Computed values

According to ωB97M-V/SMD//B3LYP-D4, the first transition state in the aqueous cleavage of the Hf-O bond of Hf(OH)3-OHf(OH)3 (a cluster model of HfO2) by H3PO4 (3 further explicit waters, etchant at 1 mol/L, a path on which the metal first binds the new group; at this point: Hf-O forms) has a WBI of the Hf–O bond to the leaving group of 0.45, an IAO partial charge of the central Hf of 1.75 e, an IAO-derived partial atomic charge on the O being displaced of -0.80 e and a Wiberg bond index of the forming Hf–O bond of 0.11.

According to ωB97M-V/SMD//B3LYP-D4, the first transition state in the wet etching of HfO2 by F⁻(aq), modeled as Hf-O bond breaking in the Hf(OH)3-OHf(OH)3 cluster (no further explicit waters, etchant at 1 mol/L, a path on which the metal first binds the new group; at this point: Hf-F forms) has a WBI of the Hf–O bond to the leaving group of 0.88, an IAO partial charge of the central Hf of 1.83 e, an IAO-derived partial atomic charge on the O being displaced of -0.88 e and a Wiberg bond index of the forming Hf–F bond of 0.05.

According to ωB97M-V/SMD//B3LYP-D4, the third transition state in the aqueous cleavage of the Hf-O bond of Hf(OH)3-OSi(OH)3 (a cluster model of a silicate of Hf) by HF2⁻ (3 further explicit waters, etchant at 1 mol/L, a path on which the metal first binds the new group; at this point: 2 H transfers) has a WBI of the Hf–O bond to the leaving group of 0.40, an IAO partial charge of the central Hf of 1.78 e and an IAO-derived partial atomic charge on the O being displaced of -0.94 e.

According to ωB97M-V/SMD//B3LYP-D4, the second intermediate in the aqueous cleavage of the Hf-O bond of Hf(OH)3-OAl(OH)2(H2O) (a cluster model of doped or mixed HfO2) by HF2⁻ (3 further explicit waters, etchant at 1 mol/L, a path on which the metal first binds the new group; at this point: with the bond whole and a new group other than water on the metal) has a WBI of the Hf–O bond to the leaving group of 0.44, an IAO partial charge of the central Hf of 1.80 e and an IAO-derived partial atomic charge on the O being displaced of -0.88 e.

According to ωB97M-V/SMD//B3LYP-D4, the first transition state in the aqueous cleavage of the Hf-O bond of Hf(OH)3-OHf(OH)3 (a cluster model of HfO2) by H2O2 (keeping its O-O bond) (3 further explicit waters, etchant at 1 mol/L, a path on which the metal first binds the new group; at this point: Hf-O forms) has a WBI of the Hf–O bond to the leaving group of 0.55, an IAO partial charge of the central Hf of 1.83 e, an IAO-derived partial atomic charge on the O being displaced of -0.82 e and a Wiberg bond index of the forming Hf–O bond of 0.04.

At the ωB97M-V/SMD//B3LYP-D4 level, the fifth transition state in the aqueous cleavage of the Hf-O bond of Hf(OH)3-OZr(OH)3 (a cluster model of doped or mixed HfO2) by H3PO4 (3 further explicit waters, etchant at 1 mol/L, a path on which the metal first binds the new group; at this point: Hf-O breaks) shows a WBI of the Hf–O bond to the leaving group of 0.07, an IAO partial charge of the central Hf of 1.80 e and an IAO-derived partial atomic charge on the O being displaced of -0.71 e.

According to ωB97M-V/SMD//B3LYP-D4, the second reaction intermediate of Hf-O bond breaking in the wet etching of HfO2 by aqueous HF2⁻ (cluster model Hf(OH)3-OHf(OH)3) (no further explicit waters, etchant at 1 mol/L, a path on which the metal first binds the new group; at this point: with the bond whole and a new group other than water on the metal) has a WBI of the Hf–O bond to the leaving group of 0.70, an IAO partial charge of the central Hf of 1.73 e and an IAO-derived partial atomic charge on the O being displaced of -0.88 e.

According to ωB97M-V/SMD//B3LYP-D4, the third intermediate in the aqueous cleavage of the Hf-O bond of Hf(OH)3-OHf(OH)3 (a cluster model of HfO2) by HF2⁻ (1 further explicit water, etchant at 1 mol/L, a path on which the metal first binds the new group; at this point: with the bond whole and a new group other than water on the metal) has a WBI of the Hf–O bond to the leaving group of 0.49, an IAO partial charge of the central Hf of 1.78 e and an IAO-derived partial atomic charge on the O being displaced of -0.82 e.

At the ωB97M-V/SMD//B3LYP-D4 level, the transition state in the aqueous cleavage of the Hf-O bond of Hf(OH)3-OHf(OH)3 (a cluster model of HfO2) by acid hydrolysis with H3O⁺ (1 further explicit water, etchant at 1 mol/L, hydrolysis; at this point: Hf-O breaks) shows a WBI of the Hf–O bond to the leaving group of 0.08, an IAO partial charge of the central Hf of 1.79 e and an IAO-derived partial atomic charge on the O being displaced of -0.85 e.

According to ωB97M-V/SMD//B3LYP-D4, the fourth intermediate in the aqueous cleavage of the Hf-O bond of Hf(OH)3-OZr(OH)3 (a cluster model of doped or mixed HfO2) by H2O2 (keeping its O-O bond) (3 further explicit waters, etchant at 1 mol/L, a path on which the metal first binds the new group; at this point: with the bond whole and a new group other than water on the metal) has a WBI of the Hf–O bond to the leaving group of 0.21, an IAO partial charge of the central Hf of 1.68 e and an IAO-derived partial atomic charge on the O being displaced of -0.68 e.

At the ωB97M-V/SMD//B3LYP-D4 level, the transition state in the aqueous cleavage of the Hf-O bond of Hf(OH)3-OHf(OH)3 (a cluster model of HfO2) by water (helped by NH3) (3 further explicit waters, etchant at 1 mol/L, hydrolysis; at this point: Hf-O breaks) shows a WBI of the Hf–O bond to the leaving group of 0.07, an IAO partial charge of the central Hf of 1.77 e and an IAO-derived partial atomic charge on the O being displaced of -0.86 e.

According to ωB97M-V/SMD//B3LYP-D4, the first transition state in the aqueous cleavage of the Hf-O bond of Hf(OH)3-OAl(OH)2(H2O) (a cluster model of doped or mixed HfO2) by HF (3 further explicit waters, etchant at 1 mol/L, a path on which the metal first binds the new group; at this point: Hf-F forms) has a WBI of the Hf–O bond to the leaving group of 0.45, an IAO partial charge of the central Hf of 1.77 e, an IAO-derived partial atomic charge on the O being displaced of -0.87 e and a Wiberg bond index of the forming Hf–F bond of 0.11.

At the ωB97M-V/SMD//B3LYP-D4 level, TS1 for Hf–O cleavage by HBr in the HfO2 cluster model Hf(OH)3-OHf(OH)3 in aqueous solution (3 further explicit waters, etchant at 1 mol/L, its parts already together, a path on which the metal first binds the new group; at this point: Hf-Br forms) shows a WBI of the Hf–O bond to the leaving group of 0.54, an IAO partial charge of the central Hf of 1.77 e, an IAO-derived partial atomic charge on the O being displaced of -0.81 e and a Wiberg bond index of the forming Hf–Br bond of 0.11.

According to ωB97M-V/SMD//B3LYP-D4, TS2 for Hf–O bond cleavage in Hf(OH)3-OHf(OH)3 (HfO2 cluster model) by aqueous HF2⁻ (2 further explicit waters, etchant at 1 mol/L, a path on which the metal first binds the new group; at this point: H transfer) has a WBI of the Hf–O bond to the leaving group of 0.52, an IAO partial charge of the central Hf of 1.73 e and an IAO-derived partial atomic charge on the O being displaced of -0.86 e.

According to ωB97M-V/SMD//B3LYP-D4, the first intermediate in the aqueous cleavage of the Hf-O bond of Hf(OH)3-OHf(OH)3 (a cluster model of HfO2) by H2O2 (keeping its O-O bond) (3 further explicit waters, etchant at 1 mol/L, a path on which the metal first binds the new group; at this point: with the bond whole and a new group other than water on the metal) has a WBI of the Hf–O bond to the leaving group of 0.50, an IAO partial charge of the central Hf of 1.73 e and an IAO-derived partial atomic charge on the O being displaced of -0.82 e.

At the ωB97M-V/SMD//B3LYP-D4 level, the transition state in the aqueous cleavage of the Hf-O bond of Hf(OH)3-OAl(OH)2(H2O) (a cluster model of doped or mixed HfO2) by water (3 further explicit waters, in pure water, hydrolysis; at this point: Hf-O breaks) shows a WBI of the Hf–O bond to the leaving group of 0.05, an IAO partial charge of the central Hf of 1.82 e and an IAO-derived partial atomic charge on the O being displaced of -0.93 e.